crystal  case  method  remark  ¹⁷O quadrupole coupling C_Q (eQV_zz/h) [MHz]  asymmetry parameter η of the electric field gradient tensor
a-InGaZnO (In:Ga:Zn = 2:1:2)  O atom (bonded to 3 In and 1 Zn; 3.64 Å from the defect) at an O vacancy (charge +2; the missing O was bonded to 3 In; nearest metals In at 2.2 Å, In at 2.9 Å, In at 3.0 Å, Zn at 3.1 Å and Ga at 3.6 Å)  r2SCAN meta-GGA  such values missed their lab check; a learned potential made the glass  -4.07  0.68